DFT-PBEsol run on HfV2Mo3Si3 (space group #38) finished: ΔHf = -0.48 eV atom⁻¹
revM06 run on Mg2Cd8S6TeSe3 (space group #6) (remark: doubtful: it includes the strain energy of another functional's geometry) finished: formation energy referenced to the R3m phases of MgCd4S3Se2 and MgCd4S3Te2 = 4.544 meV atom⁻¹
DFT-HSE06 run on Cd2ZnS2Se (space group #8), neutral S vacancy (V(S)) (next to 4 Cd), 24-atom cell finished: calculated largest energy gap near the Fermi level = 1.978 eV, calculated HOMO-LUMO energy gap ΔEHL = 1.978 eV
DFT-r2SCAN run on (001)-oriented Rh3Ni2CuAl6 surface (space group #12), 12.4 Å film finished: surface energy γ = 1.71 J/m2
DFT-PBEsol run on Ge10Si5C (space group #6), substitutional In on the Ge site (In(Ge)) (site 3 of 10), 1 in 20 finished: energy of substitution = 0.82 eV
N12 run on (100)-oriented Ta5Co surface (space group #12), 19.2 Å film (remark: doubtful: it includes the strain energy of another functional's geometry) finished: surface energy γ = 3.24 J/m2
DFT-r2SCAN run on α-Ti3C2Si, substitutional Nb on the Ti site (Nb(Ti)) (3-fold site), 1 in 24 finished: energy of substitution = 0.45 eV
DFT-HSE06 run on TaMo2C, (11-20) film, about 8 Å thick (on the ordered crystal's own axes), with Cr for the outermost Mo (remark: doubtful) finished: work function = 3.87 eV
DFT-HSE06 run on (110)-oriented CuV2O6 surface (space group #2), 6.4 Å film finished: ionization energy = 8.81 eV
PET-OMat-S (machine-learned potential) run on Nb5Mo4Al (space group #123) (remark: without LO-TO splitting) finished: maximum zone-center phonon frequency (no LO-TO splitting) = 298 cm⁻¹
r²SCAN+D3(BJ) run on HfS3 (space group P21/m), Lu substituting for Hf, 1 in 8 finished: a-axis lattice constant = 5.121 Å, b-axis lattice constant = 3.601 Å, c-axis lattice parameter = 9.030 Å, mean distance between the dopant and its 8 nearest neighbours = 2.722 Å, change in average atomic volume = 1.369 %
rev-vdW-DF2 run on Bi3SbS2Se2Te2 (space group #6) finished: ΔHf = -0.32 eV atom⁻¹
r²SCAN+rVV10 run on (100)-oriented Pd3AsSe surface (space group #12), 15.3 Å film finished: work function = 4.85 eV
SCAN+rVV10 run on SnSi10C (space group #6), neutral C vacancy (V(C)), 48-atom cell, from the pure elements (remark: doubtful: it includes the strain energy of another functional's geometry) finished: E_form = -1.00 eV
DFT-r2SCAN run on Bi2Se2ICl (space group #31) finished: ΔHf = -0.65 eV atom⁻¹
SevenNet-0 (machine-learned potential) run on HfTi2SiO8 (space group #44) (remark: without LO-TO splitting) finished: maximum zone-center phonon frequency (no LO-TO splitting) = 804 cm⁻¹